DFT results

TiP2O6F2 (P-3, No. 147) was studied in r2SCAN+rVV10, where its mean vibrational wavenumber of the Ti sublattice equals 328 cm^-1, its mean vibrational wavenumber of the P sublattice equals 651 cm^-1, its mean vibrational wavenumber of the O sublattice equals 520 cm^-1 and its mean vibrational wavenumber of the F sublattice equals 376 cm^-1. GaSiO3 (P-31m, No. 162) was studied in DFT (r2SCAN), where its mean vibrational wavenumber of the Ga sublattice equals 229 cm^-1, its mean vibrational wavenumber of the Si sublattice equals 527 cm^-1 and its mean vibrational wavenumber of the O sublattice equals 564 cm^-1. Within DFT (r2SCAN), TiSn2O6 (P42/mnm, No. 136) is found to have a mean vibrational wavenumber of the Ti sublattice of 294 cm^-1, a mean vibrational wavenumber of the Sn sublattice of 209 cm^-1 and a mean vibrational wavenumber of the O sublattice of 457 cm^-1. La3MgAlS7 (P63, No. 173) was studied in DFT (r2SCAN), where its mean vibrational wavenumber of the La sublattice equals 105 cm^-1, its mean vibrational wavenumber of the Mg sublattice equals 249 cm^-1, its mean vibrational wavenumber of the Al sublattice equals 337 cm^-1 and its mean vibrational wavenumber of the S sublattice equals 228 cm^-1.